Computed values

VTaO5 (space group Pnma), Sn_Ta defect, 1 of 4 replaced
functional: DFT-PBEsol
remark: doubtful
substitution energy: 6.65 eV

HgCd3Se4 (space group P3m1), Al_Cd defect (site 1 of 3), 1 of 12 replaced
functional: DFT-PBEsol
lattice constant a: 4.320 Å
lattice constant c: 14.05 Å
mean distance from the doped site to its 4 nearest neighbours: 2.455 Å
change in volume per atom: -0.271 %

(11-20)-oriented Sn2SeTe surface (space group R-3m), d_slab = 6.5 Å
functional: DFT-r2SCAN
surface energy: 0.46 J/m2

HfSTe (space group P3m1)
functional: PBE+D3(BJ)
density of states within about 0.2 eV of the Fermi level: 0.222 states/eV per atom
mean Fermi velocity: 3.879 10⁵ m/s

(11-20)-oriented TaSiC2 surface (space group P63mc), d_slab = 6.4 Å
functional: DFT-PBEsol
surface energy: 2.05 J/m2

AlInScN3 (space group P-3m1), C_N defect (next to 6 In), 1 of 24 replaced
functional: DFT-PBE
remark: doubtful
net spin moment of the cell: 0.375 μB
largest spin moment on one atom: 0.102 μB

C54 titanium disilicide (space group Fddd), vanadium replacing Ti, V doping level: 12.5%
functional: revTPSS
density of states within about 0.4 eV of the Fermi level: 0.330 states/eV per atom

ilmenite CdSnO3 (space group R-3)
functional: AM05
calculated band gap: 1.04 eV
observed: band gap 3.07 eV (ilmenite)